Calculations on AgGa2Al3 (#12) with DFT-LDA (remark: doubtful) yield a density of states within about 0.4 eV of the Fermi energy of 0.393 states/eV per atom. Calculations on Be_Sn in IrSn2 (#225) (with 12.5% beryllium) with GGA-PBEsol yield a density of states within about 0.4 eV of the Fermi energy of 0.492 states/eV per atom. With HSE, we obtain for Mn2Ag13Bi6O18 (#160) (close dopant pair) a density of states within about 0.4 eV of the Fermi energy of 0.081 states/eV per atom, a spin polarization P close to the Fermi level of 3.73 %, a net spin magnetic moment per cell of 5 Bohr magnetons and a maximum local spin moment of 2.249 Bohr magnetons. With GGA-PBEsol, we obtain for Li_Pd in PtPd3Al3Ge (#146) (substituted fraction x = 1/12) a density of states within about 0.4 eV of the Fermi energy of 0.280 states/eV per atom. With GGA-PBEsol, we obtain for Zn_Ni in Ni4CuIn (#216) (substituted fraction x = 1/16) (remark: not the ground state; doubtful) a density of states within about 0.4 eV of the Fermi energy of 0.987 states/eV per atom. With HSE, we obtain for neutral Ga_Ni (site 1 of 3) in Y2Ni4Ga3Si (#115) (supercell size: 30 atoms) a density of states within about 0.4 eV of the Fermi energy of 0.417 states/eV per atom. Calculations on Si substituting for Ge in La10Ge3As3 (P-62m) (1 in 6) with SOGGA yield a density of states within about 0.4 eV of the Fermi energy of 1.021 states/eV per atom. With SG4, we obtain for neutral V_Ca in Ca2Zn2In (#127) (supercell size: 30 atoms) a density of states within about 0.4 eV of the Fermi energy of 0.581 states/eV per atom. Calculations on La_Sr in Sr3Pt (#149) (substituted fraction x = 1/18) with r²SCAN yield a density of states within about 0.4 eV of the Fermi energy of 0.657 states/eV per atom. Calculations on Ba5As2 (C2/c) with optB88-vdW yield a density of states within about 0.4 eV of the Fermi energy of 0.961 states/eV per atom. Calculations on neutral V_Rh in Mg6RhPt (#12) (supercell size: 32 atoms) with HSE yield a density of states within about 0.4 eV of the Fermi energy of 0.293 states/eV per atom. With DFT-LDA, we obtain for neutral V_O (next to 1 Ru) in Sr4RuFeO8 (#65) (supercell size: 28 atoms) a density of states within about 0.4 eV of the Fermi energy of 0.573 states/eV per atom, a spin polarization P close to the Fermi level of -1.49 %, a net spin magnetic moment per cell of 10.18 Bohr magnetons and a maximum local spin moment of 3.199 Bohr magnetons. Calculations on C_P in CaRhP (#198) (substituted fraction x = 1/8) with r²SCAN yield a density of states within about 0.4 eV of the Fermi energy of 0.353 states/eV per atom. With DFT-LDA, we obtain for BaYB12 (Fm-3m) a density of states within about 0.4 eV of the Fermi energy of 0.073 states/eV per atom. With HISS, we obtain for Zr4CuP (#124) a density of states within about 0.4 eV of the Fermi energy of 0.655 states/eV per atom. With rev-vdW-DF2, we obtain for purple plague (AuAl2) (Fm-3m) a density of states within about 0.4 eV of the Fermi energy of 0.296 states/eV per atom.